Relaxed structures from a DFT study of EtSH adsorbed on bare anatase TiO2(001)

They can include metastable forms and reference structures, such as a clean host or a free molecule. Learned potentials proposed many of the starting structures, and made any amorphous part.

A slab (C2H6O72STi36), relaxed in r2SCAN+rVV10 with the first 54 atoms held:
117
Lattice="11.3252 0 0 0 11.3252 0 0 0 29" pbc="T T F"
O 3.769 2.027 5
O 7.544 2.027 5
O 11.319 2.027 5
O 3.769 5.802 5
O 7.544 5.802 5
O 11.319 5.802 5
O 3.769 9.577 5
O 7.544 9.577 5
O 11.319 9.577 5
Ti 3.769 3.681 5.552
Ti 7.544 3.681 5.552
Ti 11.319 3.681 5.552
Ti 3.769 7.456 5.552
Ti 7.544 7.456 5.552
Ti 11.319 7.456 5.552
Ti 3.769 11.231 5.552
Ti 7.544 11.231 5.552
Ti 11.319 11.231 5.552
O 1.882 0.134 5.915
O 5.657 0.134 5.915
O 9.432 0.134 5.915
O 1.882 3.909 5.915
O 5.657 3.909 5.915
O 9.432 3.909 5.915
O 1.882 7.684 5.915
O 5.657 7.684 5.915
O 9.432 7.684 5.915
O 3.769 3.637 7.476
O 7.544 3.637 7.476
O 11.319 3.637 7.476
O 3.769 7.412 7.476
O 7.544 7.412 7.476
O 11.319 7.412 7.476
O 3.769 11.187 7.476
O 7.544 11.187 7.476
O 11.319 11.187 7.476
Ti 1.881 3.761 7.87
Ti 5.657 3.761 7.87
Ti 9.432 3.761 7.87
Ti 1.881 7.536 7.87
Ti 5.657 7.536 7.87
Ti 9.432 7.536 7.87
Ti 1.881 11.311 7.87
Ti 5.657 11.311 7.87
Ti 9.432 11.311 7.87
O 1.881 1.839 8.29
O 5.657 1.839 8.29
O 9.432 1.839 8.29
O 1.881 5.614 8.29
O 5.657 5.614 8.29
O 9.432 5.614 8.29
O 1.881 9.389 8.29
O 5.657 9.389 8.29
O 9.432 9.389 8.29
O 1.893 7.508 9.847
O 9.419 7.506 9.849
O 1.827 3.718 9.87
O 5.653 3.716 9.856
O 9.488 3.717 9.87
O 5.66 7.501 9.859
O 1.916 11.276 9.852
O 5.65 11.29 9.858
O 9.396 11.275 9.851
Ti 1.852 1.874 10.265
Ti 5.653 1.877 10.289
Ti 9.45 1.87 10.265
Ti 1.834 5.649 10.298
Ti 5.662 5.647 10.28
Ti 9.483 5.645 10.299
Ti 1.899 9.41 10.257
Ti 5.657 9.426 10.269
Ti 9.412 9.408 10.258
O 11.319 9.307 10.64
O 11.319 1.629 10.658
O 3.737 1.784 10.699
O 7.561 1.783 10.692
O 3.775 5.494 10.665
O 7.546 5.485 10.668
O 11.321 5.589 10.687
O 3.781 9.294 10.664
O 7.532 9.3 10.664
O 5.651 2.022 12.242
O 5.663 5.809 12.239
O 1.911 5.923 12.206
O 9.41 5.905 12.214
O 1.89 9.564 12.204
O 5.654 9.636 12.228
O 9.425 9.566 12.203
O 1.792 2.027 12.291
O 9.503 2.003 12.267
Ti 11.313 1.519 12.616
Ti 3.751 1.841 12.603
Ti 7.554 1.837 12.603
Ti 3.763 5.594 12.566
Ti 7.561 5.571 12.573
Ti 3.778 9.37 12.59
Ti 7.536 9.373 12.594
Ti 11.319 9.419 12.551
Ti 11.324 6.049 12.756
O 3.732 3.926 13.136
O 7.579 3.901 13.124
O 3.801 7.729 13.148
O 7.517 7.736 13.148
O 3.733 0.195 13.175
O 7.569 0.188 13.173
O 11.32 11.22 13.225
O 11.32 7.867 13.377
O 0.028 4.92 13.951
H 1.868 3.543 14.616
S 11.129 2.489 14.998
H 2.105 1.982 15.434
C 1.534 2.912 15.435
H 11.142 1.256 15.552
H 1.015 4.557 16.714
C 1.603 3.641 16.761
H 2.641 3.906 16.972
H 1.234 3.026 17.584

A slab (C2H6O72STi36), relaxed in r2SCAN+rVV10 with the first 54 atoms held:
117
Lattice="11.3252 0 0 0 11.3252 0 0 0 29" pbc="T T F"
O 3.769 2.027 5
O 7.544 2.027 5
O 11.319 2.027 5
O 3.769 5.802 5
O 7.544 5.802 5
O 11.319 5.802 5
O 3.769 9.577 5
O 7.544 9.577 5
O 11.319 9.577 5
Ti 3.769 3.681 5.552
Ti 7.544 3.681 5.552
Ti 11.319 3.681 5.552
Ti 3.769 7.456 5.552
Ti 7.544 7.456 5.552
Ti 11.319 7.456 5.552
Ti 3.769 11.231 5.552
Ti 7.544 11.231 5.552
Ti 11.319 11.231 5.552
O 1.882 0.134 5.915
O 5.657 0.134 5.915
O 9.432 0.134 5.915
O 1.882 3.909 5.915
O 5.657 3.909 5.915
O 9.432 3.909 5.915
O 1.882 7.684 5.915
O 5.657 7.684 5.915
O 9.432 7.684 5.915
O 3.769 3.637 7.476
O 7.544 3.637 7.476
O 11.319 3.637 7.476
O 3.769 7.412 7.476
O 7.544 7.412 7.476
O 11.319 7.412 7.476
O 3.769 11.187 7.476
O 7.544 11.187 7.476
O 11.319 11.187 7.476
Ti 1.881 3.761 7.87
Ti 5.657 3.761 7.87
Ti 9.432 3.761 7.87
Ti 1.881 7.536 7.87
Ti 5.657 7.536 7.87
Ti 9.432 7.536 7.87
Ti 1.881 11.311 7.87
Ti 5.657 11.311 7.87
Ti 9.432 11.311 7.87
O 1.881 1.839 8.29
O 5.657 1.839 8.29
O 9.432 1.839 8.29
O 1.881 5.614 8.29
O 5.657 5.614 8.29
O 9.432 5.614 8.29
O 1.881 9.389 8.29
O 5.657 9.389 8.29
O 9.432 9.389 8.29
O 5.644 3.731 9.849
O 9.443 3.733 9.847
O 1.885 3.726 9.859
O 1.875 7.515 9.858
O 5.621 7.5 9.851
O 9.466 7.501 9.852
O 1.878 11.267 9.856
O 5.713 11.267 9.87
O 9.377 11.268 9.87
Ti 1.887 1.872 10.28
Ti 5.708 1.87 10.299
Ti 9.384 1.873 10.298
Ti 5.637 5.633 10.258
Ti 9.449 5.635 10.257
Ti 1.882 5.651 10.27
Ti 1.877 9.427 10.289
Ti 5.674 9.42 10.265
Ti 9.402 9.424 10.265
O 7.544 5.532 10.64
O -0.001 1.719 10.665
O 3.771 1.71 10.668
O 7.546 1.814 10.687
O 0.005 5.519 10.664
O 3.756 5.525 10.664
O 7.543 9.18 10.658
O 3.787 9.333 10.692
O 11.287 9.334 10.698
O 1.887 2.035 12.239
O 5.635 2.13 12.214
O 9.461 2.147 12.206
O 5.649 5.79 12.203
O 9.44 5.789 12.204
O 1.879 5.86 12.229
O 1.876 9.571 12.241
O 5.729 9.554 12.268
O 9.342 9.577 12.29
Ti 3.786 1.796 12.573
Ti 11.313 1.819 12.566
Ti 0.002 5.594 12.59
Ti 3.76 5.598 12.594
Ti 7.543 5.644 12.551
Ti 7.538 9.069 12.616
Ti 3.78 9.387 12.603
Ti 11.301 9.391 12.602
Ti 7.548 2.273 12.756
O 3.803 0.126 13.124
O 11.283 0.15 13.135
O 0.025 3.953 13.148
O 3.742 3.96 13.148
O 7.544 7.445 13.224
O 3.794 7.738 13.173
O 11.283 7.745 13.175
O 7.546 4.091 13.377
O 7.577 1.143 13.951
H 9.426 11.109 14.622
S 7.374 10.035 15.003
H 9.683 9.526 15.392
C 9.108 10.453 15.429
H 7.389 8.801 15.555
H 8.607 0.735 16.764
C 9.196 11.143 16.774
H 10.237 0.08 16.977
H 8.841 10.505 17.584

A slab (C2H6O72STi36), relaxed in r2SCAN+rVV10 with the first 54 atoms held:
117
Lattice="11.3252 0 0 0 11.3252 0 0 0 29" pbc="T T F"
O 3.769 2.027 5
O 7.544 2.027 5
O 11.319 2.027 5
O 3.769 5.802 5
O 7.544 5.802 5
O 11.319 5.802 5
O 3.769 9.577 5
O 7.544 9.577 5
O 11.319 9.577 5
Ti 3.769 3.681 5.552
Ti 7.544 3.681 5.552
Ti 11.319 3.681 5.552
Ti 3.769 7.456 5.552
Ti 7.544 7.456 5.552
Ti 11.319 7.456 5.552
Ti 3.769 11.231 5.552
Ti 7.544 11.231 5.552
Ti 11.319 11.231 5.552
O 1.882 0.134 5.915
O 5.657 0.134 5.915
O 9.432 0.134 5.915
O 1.882 3.909 5.915
O 5.657 3.909 5.915
O 9.432 3.909 5.915
O 1.882 7.684 5.915
O 5.657 7.684 5.915
O 9.432 7.684 5.915
O 3.769 3.637 7.476
O 7.544 3.637 7.476
O 11.319 3.637 7.476
O 3.769 7.412 7.476
O 7.544 7.412 7.476
O 11.319 7.412 7.476
O 3.769 11.187 7.476
O 7.544 11.187 7.476
O 11.319 11.187 7.476
Ti 1.881 3.761 7.87
Ti 5.657 3.761 7.87
Ti 9.432 3.761 7.87
Ti 1.881 7.536 7.87
Ti 5.657 7.536 7.87
Ti 9.432 7.536 7.87
Ti 1.881 11.311 7.87
Ti 5.657 11.311 7.87
Ti 9.432 11.311 7.87
O 1.881 1.839 8.29
O 5.657 1.839 8.29
O 9.432 1.839 8.29
O 1.881 5.614 8.29
O 5.657 5.614 8.29
O 9.432 5.614 8.29
O 1.881 9.389 8.29
O 5.657 9.389 8.29
O 9.432 9.389 8.29
O 1.891 7.507 9.847
O 9.419 7.508 9.848
O 1.826 3.717 9.871
O 5.654 3.716 9.856
O 9.489 3.716 9.87
O 5.662 7.5 9.859
O 1.916 11.277 9.852
O 5.652 11.29 9.859
O 9.401 11.277 9.851
Ti 1.854 1.874 10.266
Ti 5.658 1.877 10.288
Ti 9.455 1.87 10.268
Ti 1.833 5.648 10.299
Ti 5.66 5.647 10.28
Ti 9.48 5.646 10.297
Ti 1.898 9.409 10.257
Ti 5.66 9.425 10.269
Ti 9.414 9.409 10.258
O 11.32 9.307 10.642
O 11.323 1.635 10.667
O 3.74 1.787 10.698
O 7.565 1.783 10.694
O 3.773 5.493 10.665
O 7.544 5.483 10.666
O 11.319 5.591 10.684
O 3.781 9.291 10.659
O 7.534 9.302 10.662
O 5.654 2.022 12.243
O 5.662 5.807 12.239
O 1.907 5.916 12.208
O 9.405 5.919 12.206
O 1.89 9.562 12.203
O 5.657 9.627 12.225
O 9.426 9.57 12.203
O 1.799 2.023 12.298
O 9.507 2.003 12.271
Ti 11.319 1.528 12.628
Ti 3.757 1.83 12.599
Ti 7.559 1.837 12.604
Ti 3.761 5.59 12.567
Ti 7.559 5.573 12.572
Ti 3.779 9.362 12.583
Ti 7.537 9.374 12.594
Ti 11.319 9.424 12.554
Ti 11.316 6.053 12.747
O 3.746 0.172 13.146
O 3.732 3.921 13.138
O 7.582 3.903 13.123
O 3.799 7.72 13.145
O 7.518 7.737 13.15
O 7.569 0.188 13.174
O -0.001 11.227 13.231
O 11.319 7.871 13.377
O 11.318 4.913 13.93
H 1.851 3.61 14.639
S 11.128 2.507 15.013
H 2.474 1.162 15.067
C 1.487 3.05 15.497
H 11.209 1.282 15.578
C 2.402 1.903 15.868
H 3.404 2.291 16.069
H 1.344 3.75 16.319
H 2.062 1.384 16.766

A slab (C2H6O72STi36), relaxed in r2SCAN+rVV10 with the first 54 atoms held:
117
Lattice="11.3252 0 0 0 11.3252 0 0 0 29" pbc="T T F"
O 3.769 2.027 5
O 7.544 2.027 5
O 11.319 2.027 5
O 3.769 5.802 5
O 7.544 5.802 5
O 11.319 5.802 5
O 3.769 9.577 5
O 7.544 9.577 5
O 11.319 9.577 5
Ti 3.769 3.681 5.552
Ti 7.544 3.681 5.552
Ti 11.319 3.681 5.552
Ti 3.769 7.456 5.552
Ti 7.544 7.456 5.552
Ti 11.319 7.456 5.552
Ti 3.769 11.231 5.552
Ti 7.544 11.231 5.552
Ti 11.319 11.231 5.552
O 1.882 0.134 5.915
O 5.657 0.134 5.915
O 9.432 0.134 5.915
O 1.882 3.909 5.915
O 5.657 3.909 5.915
O 9.432 3.909 5.915
O 1.882 7.684 5.915
O 5.657 7.684 5.915
O 9.432 7.684 5.915
O 3.769 3.637 7.476
O 7.544 3.637 7.476
O 11.319 3.637 7.476
O 3.769 7.412 7.476
O 7.544 7.412 7.476
O 11.319 7.412 7.476
O 3.769 11.187 7.476
O 7.544 11.187 7.476
O 11.319 11.187 7.476
Ti 1.881 3.761 7.87
Ti 5.657 3.761 7.87
Ti 9.432 3.761 7.87
Ti 1.881 7.536 7.87
Ti 5.657 7.536 7.87
Ti 9.432 7.536 7.87
Ti 1.881 11.311 7.87
Ti 5.657 11.311 7.87
Ti 9.432 11.311 7.87
O 1.881 1.839 8.29
O 5.657 1.839 8.29
O 9.432 1.839 8.29
O 1.881 5.614 8.29
O 5.657 5.614 8.29
O 9.432 5.614 8.29
O 1.881 9.389 8.29
O 5.657 9.389 8.29
O 9.432 9.389 8.29
O 1.9 7.505 9.849
O 1.819 3.727 9.873
O 5.655 3.723 9.862
O 9.498 3.728 9.871
O 5.664 7.497 9.859
O 9.419 7.503 9.853
O 1.918 11.278 9.854
O 5.653 11.287 9.86
O 9.394 11.277 9.851
Ti 1.92 9.411 10.244
Ti 9.402 9.41 10.244
Ti 1.828 1.868 10.282
Ti 5.653 1.878 10.298
Ti 9.468 1.865 10.277
Ti 1.845 5.64 10.288
Ti 5.665 5.648 10.288
Ti 9.481 5.636 10.291
Ti 5.661 9.428 10.265
O 11.322 9.352 10.6
O 11.316 1.676 10.656
O 3.737 1.782 10.702
O 7.555 1.784 10.692
O 3.767 5.518 10.675
O 7.561 5.509 10.682
O 0 5.668 10.703
O 3.79 9.296 10.654
O 7.533 9.299 10.656
O 1.876 5.828 12.236
O 5.665 5.774 12.245
O 1.896 9.504 12.184
O 9.43 9.529 12.189
O 5.66 9.578 12.229
O 1.795 1.966 12.297
O 5.65 1.981 12.252
O 9.489 1.957 12.252
O 9.458 5.802 12.251
Ti 11.323 9.438 12.488
Ti 3.743 1.786 12.599
Ti 7.557 1.782 12.602
Ti 7.566 5.546 12.589
Ti 3.764 5.561 12.581
Ti 3.782 9.335 12.587
Ti 7.54 9.339 12.589
Ti 11.302 1.485 12.709
Ti 0.006 6.095 12.739
O 3.734 0.123 13.148
O 7.564 0.117 13.134
O 3.743 3.89 13.11
O 7.576 3.878 13.12
O 3.788 7.687 13.139
O 7.544 7.689 13.134
O 0.039 11.134 13.222
O 11.323 7.817 13.278
O 0.042 5.211 14.248
H 11.289 4.255 14.524
S 10.975 2.336 14.875
H 1.569 0.876 15.065
H 2.501 3.24 15.088
C 1.148 1.66 15.697
C 2.17 2.739 16
H 3.042 2.301 16.494
H 0.789 1.181 16.61
H 1.753 3.501 16.66

A slab (C2H6O72STi36), relaxed in r2SCAN+rVV10 with the first 54 atoms held:
117
Lattice="11.3252 0 0 0 11.3252 0 0 0 29" pbc="T T F"
O 3.769 2.027 5
O 7.544 2.027 5
O 11.319 2.027 5
O 3.769 5.802 5
O 7.544 5.802 5
O 11.319 5.802 5
O 3.769 9.577 5
O 7.544 9.577 5
O 11.319 9.577 5
Ti 3.769 3.681 5.552
Ti 7.544 3.681 5.552
Ti 11.319 3.681 5.552
Ti 3.769 7.456 5.552
Ti 7.544 7.456 5.552
Ti 11.319 7.456 5.552
Ti 3.769 11.231 5.552
Ti 7.544 11.231 5.552
Ti 11.319 11.231 5.552
O 1.882 0.134 5.915
O 5.657 0.134 5.915
O 9.432 0.134 5.915
O 1.882 3.909 5.915
O 5.657 3.909 5.915
O 9.432 3.909 5.915
O 1.882 7.684 5.915
O 5.657 7.684 5.915
O 9.432 7.684 5.915
O 3.769 3.637 7.476
O 7.544 3.637 7.476
O 11.319 3.637 7.476
O 3.769 7.412 7.476
O 7.544 7.412 7.476
O 11.319 7.412 7.476
O 3.769 11.187 7.476
O 7.544 11.187 7.476
O 11.319 11.187 7.476
Ti 1.881 3.761 7.87
Ti 5.657 3.761 7.87
Ti 9.432 3.761 7.87
Ti 1.881 7.536 7.87
Ti 5.657 7.536 7.87
Ti 9.432 7.536 7.87
Ti 1.881 11.311 7.87
Ti 5.657 11.311 7.87
Ti 9.432 11.311 7.87
O 1.881 1.839 8.29
O 5.657 1.839 8.29
O 9.432 1.839 8.29
O 1.881 5.614 8.29
O 5.657 5.614 8.29
O 9.432 5.614 8.29
O 1.881 9.389 8.29
O 5.657 9.389 8.29
O 9.432 9.389 8.29
O 5.675 3.729 9.85
O 1.868 3.729 9.853
O 9.437 3.72 9.86
O 1.841 7.503 9.851
O 5.695 7.503 9.853
O 9.431 7.512 9.861
O 1.945 11.277 9.872
O 5.593 11.277 9.872
O 9.432 11.273 9.861
Ti 1.852 5.635 10.244
Ti 5.694 5.634 10.243
Ti 1.93 1.863 10.292
Ti 5.616 1.863 10.29
Ti 9.436 1.872 10.291
Ti 9.436 5.652 10.265
Ti 1.918 9.416 10.275
Ti 5.608 9.417 10.279
Ti 9.428 9.429 10.297
O 3.772 5.583 10.599
O 3.764 9.228 10.648
O 0.008 1.736 10.684
O 7.539 1.735 10.681
O 3.772 1.894 10.7
O 7.565 5.52 10.653
O 11.307 5.522 10.656
O 0.009 9.335 10.696
O 7.518 9.335 10.698
O 1.905 2.032 12.249
O 5.646 2.048 12.24
O 9.436 1.991 12.249
O 5.672 5.732 12.183
O 1.879 5.761 12.188
O 9.434 5.8 12.229
O 1.945 9.5 12.268
O 5.575 9.51 12.279
O 9.425 9.534 12.252
Ti 3.773 5.674 12.488
Ti 0.014 1.77 12.59
Ti 7.533 1.777 12.587
Ti 7.557 5.556 12.585
Ti 11.315 5.564 12.589
Ti 0.006 9.333 12.603
Ti 7.519 9.333 12.599
Ti 3.776 2.334 12.741
Ti 3.756 9.035 12.694
O 0.029 0.101 13.121
O 7.507 0.109 13.129
O 7.56 3.906 13.136
O 11.318 3.914 13.133
O 0.01 7.669 13.137
O 7.515 7.669 13.14
O 3.818 7.364 13.229
O 3.772 4.056 13.278
O 3.797 1.476 14.263
H 3.726 0.508 14.519
S 3.61 9.933 14.866
H 5.98 10.264 15.001
H 5.56 8.54 15.119
C 5.301 9.542 15.466
C 5.369 9.631 16.98
H 6.383 9.408 17.319
H 5.103 10.63 17.325
H 4.687 8.917 17.443
